DFT results

1. SnSr₃O (space group P6₃/mmc): DFT (r2SCAN) modulus of rigidity (G) 36 GPa, Young's modulus 85 GPa
2. La₄RbSb₃S₂ (space group R3m): r2SCAN+rVV10 modulus of rigidity (G) 22 GPa, Young's modulus 56 GPa
3. AlBeScC₂ (space group P3m1): DFT (r2SCAN) modulus of rigidity (G) 158 GPa, Young's modulus 369 GPa
4. Y₂CsAsTe₂ (space group P3̄m1): r2SCAN+rVV10 modulus of rigidity (G) 27 GPa, Young's modulus 67 GPa
5. Cd₃B₂O₆ (space group Pnnm): DFT (r2SCAN) modulus of rigidity (G) 42 GPa, Young's modulus 113 GPa
6. W₁₀Ba₁₃O₃₉ (space group R3̄m): DFT (r2SCAN) modulus of rigidity (G) 57 GPa, Young's modulus 147 GPa
7. Zn8In3Ga5O20 (space group P63/mmc): DFT (r2SCAN) modulus of rigidity (G) 58 GPa, Young's modulus 156 GPa
8. V₂Sr₃O₈ (space group R3̄): DFT (r2SCAN) modulus of rigidity (G) 39 GPa, Young's modulus 102 GPa
9. rhombohedral ZrPbO₃ (space group R3c): DFT (r2SCAN) modulus of rigidity (G) 55 GPa, Young's modulus 136 GPa
10. ScBi₂Rb₃O₆ (space group P3̄m1): DFT (r2SCAN) modulus of rigidity (G) 28 GPa, Young's modulus 70 GPa
11. scheelite-type LuLiF₄: DFT (r2SCAN) modulus of rigidity (G) 36 GPa, Young's modulus 95 GPa
12. IrSiTe (space group Pbca): r2SCAN+rVV10 modulus of rigidity (G) 102 GPa, Young's modulus 249 GPa
13. Mg11V10O21 (space group C2/m): DFT (r2SCAN) modulus of rigidity (G) 114 GPa, Young's modulus 283 GPa
14. Mo3CH3 (space group P3m1): DFT (r2SCAN) modulus of rigidity (G) 170 GPa, Young's modulus 423 GPa
15. Sc₂Ni₂O₇ (space group Fd3̄m): DFT (r2SCAN) modulus of rigidity (G) 138 GPa, Young's modulus 347 GPa
16. AgSbO₃ (space group Pn3̄): DFT (r2SCAN) modulus of rigidity (G) 37 GPa, Young's modulus 98 GPa